{"formula": "CuZn on c-BN(001)", "xc": "r²SCAN with HSE06 band edges", "remark": "this method failed its lab check", "Schottky barrier Φn [eV]": 2.81, "Schottky barrier Φp [eV]": 2.97}
{"formula": "Cmcm HfSi2(010) on top of Fm-3m BaSe(100)", "xc": "r²SCAN+rVV10", "smallest cross-interface atomic separation [Å]": 2.46, "interface dipole barrier [eV]": 2.02}
{"formula": "I4/mmm Pa(110) deposited on Pmc21 AlInN2(010) [wurtzite (10-10)]", "xc": "r²SCAN+rVV10 with HSE06 band edges", "remark": "this method failed a lab check: a barrier's change between two metals on one substrate", "Schottky barrier Φn [eV]": 0.53, "Schottky barrier Φp [eV]": 1.99}
{"formula": "P-4m2 InGaAs2(112) [zincblende (110)]/I-42d ZnGeAs2(110) heterointerface, coincidence cell 2", "xc": "r²SCAN+rVV10 with dielectric-dependent hybrid r²SCAN band edges", "remark": "not checked against measurements", "ΔEv (InGaAs2 relative to ZnGeAs2) [eV]": 0.00, "ΔEc (InGaAs2 relative to ZnGeAs2) [eV]": -0.39}
{"formula": "Ti4P3 on AlN(000-1)", "xc": "r²SCAN with HSE06 band edges", "remark": "this method failed its lab check", "Schottky barrier Φn [eV]": 1.89, "Schottky barrier Φp [eV]": 3.72}
{"formula": "film of Pd(001) on NiSi2(111)", "xc": "r²SCAN+rVV10", "remark": "this method failed its lab check", "separation work [J m⁻²]": 4.04, "W_adh (upper limit 2 × metal surface energy) [J m⁻²]": 4.04, "contact angle θ [deg]": 22}
{"formula": "R-3m CaGa2As2(20-25) on top of R3m InSe(0001)", "xc": "r²SCAN+rVV10", "ideal work of separation (W_sep) [J m⁻²]": 0.28, "smallest cross-interface atomic separation [Å]": 2.64}
{"formula": "CaBi2 on SiGe(100)", "xc": "r²SCAN with HSE06 band edges", "remark": "this method failed its lab check", "Schottky barrier Φn [eV]": 0.16, "Schottky barrier Φp [eV]": 0.87}
{"formula": "Sb on CdSe(000-1)", "xc": "r²SCAN with HSE06 band edges", "remark": "this method failed a lab check: a barrier's change between two contacts on one III–V crystal; this method failed a lab check: a barrier's change between two nitrides or other such compounds on Si or Ge", "Schottky barrier Φn [eV]": 0.91, "Schottky barrier Φp [eV]": 0.51}
{"formula": "Pca21 ZrO2(110) on top of R-3m CdCN2(01-12)", "xc": "r²SCAN+rVV10", "ideal work of separation (W_sep) [J m⁻²]": 1.65, "smallest cross-interface atomic separation [Å]": 2.25, "interface dipole barrier [eV]": -0.01}
{"formula": "C2/m Nb2Se(001) on top of P6/mmm LaCu2(10-11)", "xc": "r²SCAN+rVV10", "ideal work of separation (W_sep) [J m⁻²]": 1.68, "smallest cross-interface atomic separation [Å]": 2.44, "work function difference (Nb2Se minus LaCu2) [eV]": 0.36}
{"formula": "P42/mnm GeO2(110)/P63/mmc MoS2(0001) heterointerface", "xc": "r²SCAN+rVV10 with HSE06 band edges", "ΔEv (GeO2 relative to MoS2) [eV]": -3.75, "ΔEc (GeO2 relative to MoS2) [eV]": -1.45}
{"formula": "TiSi on β-Ga2O3(010)", "xc": "r²SCAN", "γ_int [J m⁻²]": -0.61}
{"formula": "Fm-3m RbH(100) on P42/mnm GeO2(100)", "xc": "r²SCAN+rVV10", "ideal work of separation (W_sep) [J m⁻²]": 0.34, "smallest cross-interface atomic separation [Å]": 3.09, "interface dipole barrier [eV]": -2.09}
{"formula": "P42/mnm MoO2(001) on top of Pnma Sb2S3(100)", "xc": "r²SCAN+rVV10", "remark": "this method failed a lab check: work of separation", "ideal work of separation (W_sep) [J m⁻²]": 0.42}
{"formula": "Cmcm Ta3N5(110)/Pnma BaI2(100) heterointerface", "xc": "r²SCAN+rVV10 with HSE06 band edges", "ΔEv (Ta3N5 relative to BaI2) [eV]": 0.79, "ΔEc (Ta3N5 relative to BaI2) [eV]": -0.87}